Compound & Symmetry & System & Functional & Remark & Result \\
\hline
clean (110) facet of W & - & reaction Hf(NMe2)4 → C8H23HfN4* + H* (by C-H scission; Hf(NMe2)4 = tetrakis(dimethylamido)hafnium) at a full inhibitor layer of benzenethiol (bound by PhSH → C6H5* + S* + ½ H2; 2.0 per nm²), 1.48 nm² cell, gas at 10 Pa & transition-state theory on optB88-vdW//r2SCAN+rVV10 & not checked against measurements; an unconfirmed saddle; with estimated vibrations & Arrhenius activation energy for reaction from the adsorbed state (250 °C) 0.50 eV; log10 of the rate constant from the adsorbed state in s⁻¹ at 250 °C 3.7; log10 γ (γ = reaction probability per collision) at 250 °C -5.6 \\
amorphous HfO2 film on amorphous InGaZnO4 & - & O atom (bonded to 3 Ga at 1.88 to 2.00 Å; 2.9 Å from the defect's centre; 4.8 Å into the amorphous InGaZnO4 from the interface) at an O vacancy (charge 0; 6.5 Å into the amorphous InGaZnO4 from the interface) in a stack & HSE06 ΔSCF & atoms' shifts narrowly missed their lab check; one small model of the interface & defect-induced shift in the O 1s binding energy of the same atom -0.39 eV \\
(0001)-oriented crystalline SiO2 (α-quartz) with 9.7 geminal surface hydroxyls per nm² & - & In atom (bonded to 3 C, and to O of the surface) of intact adsorbed InMe3, coverage 0.70 per nm² & r2SCAN ΔSCF on r2SCAN+rVV10 geometries & not checked against measurements & In 3d5/2 binding energy shift relative to In bonded to 3 C in gas-phase trimethylindium -1.02 eV; initial-state part of the In 3d5/2 shift (relative to In bonded to 3 C in gaseous InMe3) -0.22 eV; final-state (screening) part of the In 3d5/2 shift (relative to In bonded to 3 C in gaseous InMe3) -0.80 eV \\
adsorbed rhodium cluster of 3 atoms on clean MgO(100) & - & unreacted with the surface & r2SCAN+rVV10 & this method missed its lab check & energy of the heaped or upright form less the flat-lying form -0.07 eV \\
interstitial F in amorphous In-Ga-Zn oxide (In:Ga:Zn = 1:3:2) & - & charge -1, as a fluoride ion, with F bonded to Zn at 2.07 Å, Zn at 2.11 Å, In at 2.16 Å & r²SCAN & a learned potential made the glass & wavenumber of the highest harmonic normal mode of the defect in a frozen host 373 1/cm; AIM charge q(F) of that atom -0.80 e \\
clean (0001) facet of Ru & - & reaction Hf(OtBu)4 → C16H35HfO4* + H* (by C-H scission; Hf(OtBu)4 = tetrakis(tert-butoxo)hafnium) at a full inhibitor layer of acetic acid (bound by AcOH → C2H3O2* + ½ H2; 7.6 per nm²), 1.57 nm² cell & r2SCAN+rVV10 & not checked against measurements; from a constrained structure, not a true saddle; the inhibitors move aside, over an unknown barrier & saddle-point energy relative to the isolated reactants 3.86 eV; Ea from the adsorbed state 4.61 eV; shift of the transition-state energy by the inhibitor, inhibited less uninhibited surface, each at its best site 6.18 eV \\
the gas-phase ion-pair formation e⁻ + RhCl3 → RhCl2⁺ + Cl⁻ + e⁻ & - & - & r2SCAN-D4//ωB97X-D3(BJ) & not checked against measurements; a ground state's spin is unsure & thermodynamic threshold energy at 0 K 8.42 eV \\
hexagonal ReB2 & P63/mmc & - & RPBE + Boltzmann transport & the same calculation in r2SCAN missed its lab check & ρa(295 K), phonon-limited 13.1 μΩ·cm; ρc(295 K), phonon-limited 3.05 μΩ·cm; directionally averaged electron-phonon resistivity at 295 K 6.25 μΩ·cm \\
an O vacancy in amorphous In-Ga-Zn oxide (In:Ga:Zn = 2:1:1) & - & 171-atom sample no. 5 & r²SCAN & a learned potential made the glass; not checked against measurements; the RPA puts such levels lower in energy; corrected for the glass's own relaxation & defect level +2/0 below EC (positive = below the CBM), with each charge state at its minimum-energy site -0.10 eV \\
aqueous oxidation of the Si-Si bond of SiHF-Si on an edge of a ten-atom cage cut from silicon and capped with H, as on a (100) face (a cluster model of silicon) by peracetic acid & - & 3 further explicit waters, etchant at 1 mol/L, multistep oxidation & r2SCAN-D4/SMD//B3LYP-D4 & this method missed its lab check; the change with temperature is unreliable; a structure keeps a stray imaginary mode & log10 k (Eyring, per bond, k in s⁻¹, 80 °C, 1 M etchant) 7.2 \\
wurtzite-type ZnO with magnesium substituted on 66.7% of the cation sites & - & (0001) film at -1% biaxial strain, one quasi-random Mg32Zn16O48 cell, uniform polarization reversal through the layered hexagonal structure & PBEsol & not checked against measurements & ferroelectric switching energy barrier 195.5 meV per formula unit; total energy change on polarization reversal with the dopant configuration frozen -0.3 meV per formula unit \\
amorphous Ga-Zn-O with Ga:Zn = 1:1 & - & Ga atom (neighbours O at 1.77 and 1.83 Å; H at 1.75 Å; nearest metal Zn at 2.62 Å; 1.63 Å from the defect) with the most spin in its sphere at an O vacancy holding one H (charge 0; as H on metal; the missing O was bonded to 2 Ga and 1 Zn; nearest metals Ga at 1.6 Å, Ga at 1.9 Å, Zn at 2.5 Å, Zn at 3.0 Å and Zn at 3.3 Å) & r²SCAN & not checked against measurements; a learned potential made the glass; this method's Ga and In couplings were 30 to 70% too small in two measured radicals; the isotropic part lacks core polarization; this form is never the stable one in HSE06 & ⁶⁹Ga isotropic hyperfine coupling constant 1987 MHz; ⁶⁹Ga principal hyperfine coupling (smallest in magnitude) 1907 MHz; ⁶⁹Ga hyperfine principal value (intermediate in magnitude) 1917 MHz; ⁶⁹Ga hyperfine coupling Azz (largest-magnitude principal value) 2137 MHz \\